Calculated properties

At the DFT (PBEsol) level, W2GeSi3 (space group P4mm) shows an enthalpy of formation of -0.3 eV atom⁻¹.

According to PET-OMat-S+D3(BJ) (machine-learned potential), triclinic InGa3Se4I4 (space group P1) has an enthalpy of formation of -0.7 eV atom⁻¹.

At the PBEsol+D3(BJ) level, trigonal ZnCd5S2Te4 (space group P3m1) (remark: doubtful: it includes the strain energy of another functional's geometry) shows an enthalpy of formation of -0.4 eV atom⁻¹.

According to DFT (PBEsol), trigonal TiWVC3 (space group P3m1) has an enthalpy of formation of -0.5 eV atom⁻¹.

According to HSE06 hybrid DFT, orthorhombic InGa2P3 (space group C222) (remark: doubtful: it includes the strain energy of another functional's geometry) has an enthalpy of formation of -0.4 eV atom⁻¹.

At the r2SCAN+rVV10+SOC level, monoclinic PbMgS2 (space group C2/m) (remark: doubtful: it includes the strain energy of another functional's geometry) shows an enthalpy of formation of -1.1 eV atom⁻¹.

At the r2SCAN+D3(BJ) level, rhombohedral Y2TeH4 (space group R-3m) shows an enthalpy of formation of -1.0 eV atom⁻¹.

According to DFT-LDA, monoclinic TiSnSe4 (space group C2/m) (remark: doubtful: it includes the strain energy of another functional's geometry) has an enthalpy of formation of -0.6 eV atom⁻¹.

According to PET-OMAD-S (machine-learned potential), trigonal TiV2WN4 (space group P3m1) has an enthalpy of formation of -1.3 eV atom⁻¹.

At the SevenNet-l3i5 (machine-learned potential) level, trigonal HfNbMo2N4 (space group P3m1) shows an enthalpy of formation of -0.8 eV atom⁻¹.

According to PET-MAD-S 1.6 (machine-learned potential), Hf2TaNb5S12 (space group P1) has an enthalpy of formation of -1.3 eV atom⁻¹.

According to DFT (PBEsol), Ti2PtNiSi2 (space group Pmn21) has an enthalpy of formation of -1.0 eV atom⁻¹.

At the AM05 level, trigonal TiMo2Si2C5 (space group P3m1) shows an enthalpy of formation of 0.1 eV atom⁻¹.

According to DFT-LDA, trigonal Pt3Se4Te2 (space group P3m1) (remark: doubtful: it includes the strain energy of another functional's geometry) has an enthalpy of formation of -0.4 eV atom⁻¹.

At the r2SCAN+D3(BJ)-ATM level, orthorhombic RbH2SI (space group Pmma) shows an enthalpy of formation of -0.9 eV atom⁻¹.

According to PET-OMat-S (machine-learned potential), rhombohedral SrAu3 (space group R-3m) has an enthalpy of formation of -0.6 eV atom⁻¹.